Simulation summary

SnGaHf₄ in No. 124 (SL with (m, n) = (1, 1)) was studied in PET-MAD-S 1.6 (machine-learned potential), where its ΔE_f equals -0.39 eV/atom.
Within WC, ZrScAl in P3m1 (2 + 2 superlattice) is found to have a near-Fermi-level density of states (DOS, window half-width ≈ 0.4 eV) of 1.111 states/eV per atom.
γ-MoC in No. 187 was studied in rSCAN, where its ΔE_f equals -0.23 eV/atom. Experiment gives it a formation enthalpy of -8.4 kJ/mol (simple hexagonal, 298 K).
Fe3AlSiGe in Pmma (2 + 2 superlattice) was studied in PET-OMat-S (machine-learned potential), where its ΔE_f equals -0.30 eV/atom.
Mo₂B₃ in No. 63 was studied in PBEsol+DMFT, where its maximum PM-phase persistent d-shell moment equals 0.125 μB, its instantaneous d-shell moment (maximum over sites) equals 1.728 μB and its quasiparticle mass renormalisation equals 1.089.
ordered NbSe₀.₅S₀.₅ in No. 25 (SL with (m, n) = (1, 1)) was studied in HSE06 hybrid DFT, where its near-Fermi-level density of states (DOS, window half-width ≈ 0.4 eV) equals 0.458 states/eV per atom.
Within r2SCAN meta-GGA, CrInFBrCl in No. 47 (SL with (m, n) = (3, 3)) is found to have a calculated band gap of 0.00 eV.
Within r2SCAN meta-GGA, HfSc2Au in P4/mmm is found to have a mass density of 9.058 g/cm3, a mean nearest-neighbor separation of 3.005 Å, an a of 3.225 Å, a unit-cell parameter c of 8.205 Å and an average distance between Au and its 12 nearest neighbours of 3.035 Å.
An ultrathin sheet of GaInSSe₂ (bilayer, 180° twist, Se on top of In) was studied in HSE06+D3(BJ) (remark: doubtful: the run may have ended in a false, metastable or unconverged electronic or spin state), where its calculated band gap equals 0.32 eV.
Within DFT (PBEsol), CdPb₂S₃ in No. 71 is found to have a ΔE_f of -0.54 eV/atom.
A sheet of GaSe (two layers, parallel, Se over Se) was studied in HSEsol, where its calculated band gap equals 2.38 eV.
Within DFT-LDA, GaAlFe₄Ti₂ in No. 123 (SL with (m, n) = (1, 1)) (remark: doubtful: it includes the strain energy of another functional's geometry) is found to have a ΔE_f of -0.38 eV/atom.
Within HISS, Ag₂Zn₂FeHf in No. 44 (SL with (m, n) = (1, 1)) is found to have a near-Fermi-level density of states (DOS, window half-width ≈ 0.4 eV) of 0.277 states/eV per atom, a spin polarization around the Fermi energy of -47.18 % and a largest on-site spin moment of 3.124 μB.
Within HSE06 hybrid DFT, In₂Pt in No. 225 is found to have a calculated band gap of 0.00 eV.
Within MGGAC, BiSnCu₂ in No. 187 is found to have a near-Fermi-level density of states (DOS, window half-width ≈ 0.4 eV) of 0.370 states/eV per atom.
Al₄Co₆NiFe in No. 47 (SL with (m, n) = (2, 2)) was studied in DFT (PBEsol), where its total magnetic moment per atom equals 0.58 μB/atom.
Within DFT (PBEsol), ordered Sn₃Te₀.₅Se₀.₅ in No. 47 (SL with (m, n) = (1, 1)) is found to have a ΔE_f of -0.15 eV/atom.
AgAuCu4 in C2/m (2 + 2 superlattice) was studied in EAM (force field), where its K_0 equals 115 GPa.
Within BEEF-vdW, GaAlCo₂Ge₂ in No. 26 (SL with (m, n) = (1, 1)) is found to have a ΔE_f of -0.19 eV/atom.
Al₂NbTi in No. 123 (SL with (m, n) = (1, 1)) was studied in r²SCAN+SOC, where its near-Fermi-level density of states (DOS, window half-width ≈ 0.4 eV) equals 0.631 states/eV per atom.
GaAlCoIr₂FeMn₂ in No. 25 (SL with (m, n) = (1, 1)) was studied in HSE06 hybrid DFT, where its largest on-site spin moment equals 3.980 μB.
ZnSiP2 in R3m was studied in MACE-MPA-0 (machine-learned potential), where its ΔE_f equals -0.22 eV/atom. In experiments on ZnSiP2 (I-42d), the formation enthalpy is -123.9 kJ/mol.
Within r2SCAN meta-GGA, In₂AuCuPt₄ in No. 129 (SL with (m, n) = (2, 2)) is found to have a ΔE_f of -0.39 eV/atom.
GaAlTiCd in No. 47 (SL with (m, n) = (3, 3)) was studied in DFT (PBEsol), where its near-Fermi-level density of states (DOS, window half-width ≈ 0.4 eV) equals 0.393 states/eV per atom, its VRH Poisson's ratio equals 0.247, its isotropic aggregate V_P equals 5.423 km s⁻¹, its aggregate shear-wave velocity V_S equals 3.143 km s⁻¹ and its θ_D from elastic constants equals 408.6 K.